## conversion of MoO2Cl2 and SiH3N(CH3)2 into MoO2(N(CH3)2)Cl and SiH3Cl by ligand exchange in the vapor phase
transition-state theory with Eckart tunneling on r2SCAN-D4//ωB97X-D3(BJ) results
remark: not checked against measurements
base-10 logarithm of the limiting high-pressure rate constant k∞ in cm³ molecule⁻¹ s⁻¹ at 100 °C: -19.2
base-10 logarithm of the limiting high-pressure rate constant k∞ in cm³ molecule⁻¹ s⁻¹ at 200 °C: -18.5
base-10 logarithm of the limiting high-pressure rate constant k∞ in cm³ molecule⁻¹ s⁻¹ at 300 °C: -18.1
base-10 logarithm of the limiting high-pressure rate constant k∞ in cm³ molecule⁻¹ s⁻¹ at 400 °C: -17.7